Simulation summary

With HSE06 hybrid DFT, we obtain for Rh on Zr's site in monoclinic ZrO2 (space group P21/c) (charge -2, spin 1/2, about C1 symmetry, nucleus: Zr with 7 O at 1.98 to 2.27 Å, 3.26 Å from the atom with the most spin) (remark: not checked against measurements; this charge is never the stable one) a ⁹¹Zr quadrupole coupling constant CQ of -35.5 MHz and an asymmetry of the EFG tensor of 0.64.
Calculations on Rh migration by the vacancy mechanism in CoSi2 (space group Fm-3m) (starting from Rh on Si's site and a vacancy of Si, whose lowest pair has Rh moved to Co's site) with RPBE on r²SCAN geometries (remark: not checked against measurements; an upper bound; a lower path may be missing; activation energies built on it missed their lab check) yield an activation energy for migration in three dimensions of 1.92 eV and an energy of the highest solute–vacancy exchange transition state above the lowest-energy solute–vacancy pair of 1.55 eV.
Calculations on a Zn atom (bonded to 4 O; 3.15 Å from the defect) at interstitial H (charge -1; as H on metal; nearest metals Zn at 1.6 Å, Zn at 2.4 Å, Zn at 2.4 Å, Zn at 2.7 Å and Zn at 3.2 Å) in amorphous In-Zn oxide (In:Zn = 1:3) with LAK on r²SCAN geometries (remark: such values missed their lab check; a learned potential made the glass; usually not the lowest form at this charge; includes a lasting rearrangement of the glass) yield a ⁶⁷Zn quadrupolar coupling constant C_Q of 24.0 MHz.
Calculations on dissolved Mo in PtAl2 (space group Fm-3m) (rich limits set by the pure elements or spontaneous vacancies, ignoring other compounds) with RPBE on r²SCAN geometries (remark: the same calculation in r2SCAN missed its lab check) yield an activation energy for Al-vacancy-mediated diffusion at equilibrium under Pt-rich conditions, referenced to the most stable site of 2.10 eV and an equilibrium activation energy Q for diffusion via Al vacancies in the Al-rich limit, measured from its lowest-energy site of 4.07 eV.